{"compound": "tetragonal FeSi2Ti2", "space_group": "#127", "system": "(100) surface plane, 6.0 Å thick", "method": "r²SCAN+rVV10", "remark": "doubtful", "surface energy σ [J m-2]": 2.61}